1. low quartz (silicon(IV) oxide), potassium-magnesium pair (K_i–Mg_Si), charge -1, atom: O with 1 Si at 1.55 Å, 1 Mg at 1.87 Å and 1 K at 2.82 Å, 1.9 Å from the defect: HSE06 ΔSCF on r²SCAN geometries (remark: such values missed their lab check) O 1s core-electron binding energy shift (ΔCEBE) relative to the pristine lattice -3.29 eV
2. surface reaction IrH(PF3)2_ads → Ir(PF3)2_ads + H_ads on single-crystal Ir(111): r²SCAN+rVV10//rev-vdW-DF2 (remark: this method puts whole depositions too far uphill) reaction energy with each species adsorbed separately -0.01 eV
3. H-covered 4H-SiC(0001) with bilayer steps, apart from the reacting sites, reaction H2(g) + Cl* → H* + HCl(g) (exchange with a surface group; the two bonds swap partners) at a surface C atom at a step's edge, H* on an C next to the site, 2.62 nm² cell: r²SCAN+rVV10 (remark: other bonds change too) ZPE shift of the forward reaction barrier, from the adsorbed state 0.01 eV, change in the transition-state energy on including ZPE, versus separated reactants 0.05 eV, change in zero-point energy from the separated reactants to the separated products 0.16 eV
4. clean W(110) surface, reaction HfCp2Cl2 → C10H9Cl2Hf* + H* (by C-H scission; HfCp2Cl2 = dichlorobis(cyclopentadienyl)hafnium) at a full inhibitor layer of butanethiol (bound by BuSH → C4H9* + S* + ½ H2; 2.7 per nm²), 1.48 nm² of surface per supercell: r²SCAN+rVV10 (remark: the inhibitors move aside, over an unknown barrier) partial charge of the reacting C atom at the transition state from Bader analysis -0.46 e, partial charge of the reacting H atom at the transition state from Bader analysis -0.14 e
5. amorphous Si2N2O functionalized with NH2 at 1.7/nm², OH at 3.4/nm² and NH at 3.4/nm², reaction O-H* + Ru(tmm)(CO)3 → O-Ru(CO)3(tmm·H)* (Ru(tmm)(CO)3 = tricarbonyl(trimethylenemethane)ruthenium) at a full inhibitor layer of (dimethylamino)trimethylsilane (bound by SiMe3(NMe2) + H* → SiC3H9* + C2H7N; 2.5 per nm²), less one molecule per cell,, 1.18 nm² supercell, gas pressure 10 Pa: transition-state theory on ωB97M-V//r²SCAN+rVV10 (remark: not checked against measurements; its edge-sharing tetrahedra may be unusually reactive; one patch of a glass that a learned potential made; the slab has a lower form; with estimated vibrations) log10 of the surface reaction rate constant relative to the adsorbed state, k in s⁻¹, T = 250 °C -9.5
6. elemental silicon, selenium–vacancy pair (VSi–SeSi), charge +1, spin 1/2, about Cs symmetry, nucleus: Si with 3 Si at 2.34 Å, with the most spin: r²SCAN on HSE06 geometries (remark: the isotropic part lacks core polarization) Fermi-contact hyperfine coupling a for silicon-29 -325 MHz, axial component b of the ²⁹Si hyperfine tensor (A∥ = a + 2b) -55.6 MHz
7. gaseous BH(NMe3), name: hydrido(trimethylamine)boron: ωB97M-V//ωB97X-D3(BJ) (remark: a ground state's spin is unsure) energy of the optimised cation relative to the vertically ionised molecule -0.49 eV
8. Zn(C2H5)2 + OH → Zn(CH3CH)(C2H5) + H2O (abstraction, gas phase): transition-state theory with Eckart tunneling on PBE0-D3(BJ)//ωB97X-D3(BJ) (remark: in ωB97M-V at 300 °C it's limited by collisions, so only an upper bound; overstated, as the saddle lies below the reactants) log10 of the high-pressure-limit rate constant (cm³ molecule⁻¹ s⁻¹) at 100 °C -9.2, log10 of the high-pressure-limit rate constant (cm³ molecule⁻¹ s⁻¹) at 200 °C -9.2, log10 of the high-pressure-limit rate constant (cm³ molecule⁻¹ s⁻¹) at 300 °C -9.2, log10 of the high-pressure-limit rate constant (cm³ molecule⁻¹ s⁻¹) at 400 °C -9.2
9. non-polar orthorhombic (Pbcn) HfO2 with Ce on 12.5% of the cation sites, with the dopants filling adjacent cation planes in turn, normal to the polar phase's b axis, variable-cell relaxation to zero stress, Hf28Ce4O64 supercell: r²SCAN+rVV10 effective coordination number of cerium 6.2, average length of bonds to Ce 2.263 Å, effective coordination number of hafnium 5.8, average length of bonds to Hf 2.083 Å, effective coordination number of oxygen 2.9, average length of bonds to O 2.098 Å
10. wurtzite AlN with La on 33.3% of the cation sites, (0001) film at -3% biaxial strain, one quasi-random Al32La16N48 cell, single domain: r²SCAN (remark: the same calculation in r2SCAN+rVV10 missed its lab check; functionals disagree widely) piezoelectric charge constant d33,f of a clamped film, perpendicular to the film plane 0.27 pm/V
11. non-crystalline In–Ga–Zn oxide with [In]:[Ga]:[Zn] = 4:2:3, In atom (bonded to 5 O; 3.39 Å from the defect) at interstitial H (charge +1; as a hydroxyl; nearest metals Ga at 2.4 Å, Zn at 2.5 Å, In at 2.5 Å, Zn at 2.7 Å and In at 2.7 Å): HSE06 on r²SCAN geometries (remark: such values missed their lab check, which had only other elements; a learned potential made the glass) ¹¹⁵In NMR quadrupolar coupling parameter C_Q 215 MHz
12. gas-phase dissociative ionization e⁻ + SiCpCl3 → SiCpCl2⁺ + Cl + 2 e⁻: B2GP-PLYP-D3(BJ)//ωB97X-D3(BJ) (remark: not checked against measurements) thermochemical onset at 0 K 11.14 eV
13. gas-phase reaction SiMe2(NMe2)2 → SiMe2(NMe2) + NMe2: r²SCAN-D4//PBE0-D3(BJ) (remark: not checked against measurements) bond dissociation enthalpy, ΔH_298 362.8 kJ mol⁻¹
14. originally unterminated anatase TiO2(101) in which 5.2 oxygen atoms per nm² have each been exchanged for 2 bromine, periodic surface cell, 1.16 nm² in area: r²SCAN+rVV10 (remark: a rebuilt layer, which a real surface needn't reach; from a provisional projection) ICOHP(Br-Ti), mean for added Br bonded to 1 Ti -4.56 eV, mean bromine–titanium bond order (ICOBI) for added bromine bound to 1 Ti 1.14
15. the aqueous cleavage of the Ge-Si bond of Ge(SiH3)(OH)2-SiH3 (a cluster model of SiGe) by F⁻, no further explicit waters, etchant at 1 mol/L, associative path: ωB97M-V/C-PCM//B3LYP-D4 (remark: this method missed its lab check; with so few waters the separated reactants lie too high, so the etchant seems too reactive; ωB97M-V's barriers for Ge and SiGe are far above those from measured etch rates) Gibbs free energy of activation ΔG‡ at 25 °C for the greatest climb from the reactants or any previously reached minimum 82.0 kJ mol⁻¹, log10 of the per-bond transition state theory rate in s⁻¹ at 25 °C in 1 M etchant -1.6
16. gas-phase reaction MnCp(CO)2(N2) → MnCp(CO)(N2) + CO: PBE0-D3(BJ) (remark: this method missed its lab check) bond dissociation enthalpy, ΔH_298 172.4 kJ mol⁻¹, reaction entropy at 298 K and 1 bar 177 J/(mol K)
17. moly disilicide, (4 3 -1) face, C11b structure, unreconstructed, vicinal to (110), lowest-energy edge termination in PBEsol at midway chemical potentials, whose least coordinated atom is Si with 5 neighbours, stoichiometric: RPBE on rescaled PBEsol geometries (remark: not checked against measurements) surface energy σ 2.09 J/m²
18. neutral Cr atom interacting with a neutral La atom in vacuum, zero of energy at infinitely separated atoms, lowest electronic state obtained: scalar-relativistic ωB97M-V (remark: not checked against measurements) interaction energy ΔE_int at 0.7 Å 636.1 eV, interaction energy ΔE_int at 0.8 Å 390.4 eV, interaction energy ΔE_int at 0.9 Å 237.5 eV, interaction energy ΔE_int at 1 Å 144.3 eV, interaction energy ΔE_int at 1.1 Å 89.69 eV, interaction energy ΔE_int at 1.2 Å 56.42 eV
19. aqueous cleavage of the Si-O bond of Si(CH2Cl)(OH)2-OSiH3 (a cluster model of a low-k film or a silane's monolayer) by H3PO4, 3 added explicit waters, c(etchant) = 1 mol/L, along the associative path: r²SCAN-D4/SMD//B3LYP-D4 (remark: this method missed its lab check; the change with temperature is unreliable) log10 of the per-bond transition state theory rate in s⁻¹ at 80 °C in 1 M etchant 1.1, log10 of the per-bond transition state theory rate in s⁻¹ at 160 °C in 1 M etchant 1.1
20. clean Ru(0001) surface, C atom (bonded to 3 H and O; one of 4 alike) of intact adsorbed Hf(OMe)4, θ = 0.99 nm⁻²: r²SCAN on r²SCAN+rVV10 geometries Bader effective charge of carbon in the ground state 0.55 e, peak-to-peak variation of the initial-state carbon 1s shift among like atoms 0.36 eV
21. F-decorated interface (8.1 F/nm²) between two L1_2-phase Al3Sc(111) crystals, bottom to top, close-packed rows parallel, leads twinned: r²SCAN + Landauer transport (remark: this method missed its lab check on sharp joins of pure metals; an idealized interface; a lower structure may exist) specific resistance (resistance × area) 2.67 fΩ m², average electron reflection coefficient 59.0 %, Landauer conductance divided by cross-sectional area 0.2212 ×10¹⁵ S/m²
22. clean (100) surface of TiN, reaction [C2H3O2]* + WCl5 → Cl* + [C2H3O2]WCl4* at a full inhibitor layer of acetic acid (bound by AcOH → C2H3O2* + ½ H2; 5.6 per nm²), 1.78 nm² supercell, gas pressure 10 Pa: transition-state theory on r²SCAN+rVV10 (remark: not checked against measurements; an unconfirmed saddle; each molecule is taken to wait as the bound ion; the adsorbed precursor is ionized, so this holds only at about one per cell; with estimated vibrations) Arrhenius activation energy E_a with the adsorbed state as initial state, T = 400 °C 0.74 eV, log10 of the prefactor of the reaction from the adsorbed state in s⁻¹ at 400 °C 10.6, log10 of the surface reaction rate constant relative to the adsorbed state, k in s⁻¹, T = 400 °C 5.1, log₁₀ of the forward reaction rate per surface site (s⁻¹) at 400 °C, back reaction ignored 1.8
23. gaseous Ir(CO)(PH3)⁺, singlet, cation of: carbonyl(phosphine)iridium: PBE0-D3(BJ)//ωB97X-D3(BJ) E_el(S = 1) − E_el(S = 0) 0.41 eV
24. non-crystalline In–Ga–Zn oxide with [In]:[Ga]:[Zn] = 3:2:1, Zn atom (bonded to 5 O; 3.61 Å from the defect) at an O vacancy holding one H (charge -1; as H on metal; the missing O was bonded to 3 In and 1 Ga; nearest metals Ga at 2.0 Å, In at 2.3 Å, In at 2.3 Å, In at 2.8 Å and Zn at 3.5 Å): r²SCAN (remark: such values missed their lab check; a learned potential made the glass; it may ionize in a larger cell; metals trap two of the electrons, and in HSE06 such forms are almost never as stable as charge +1; includes a lasting rearrangement of the glass) ⁶⁷Zn quadrupolar coupling constant C_Q 29.4 MHz, EFG asymmetry parameter η 0.82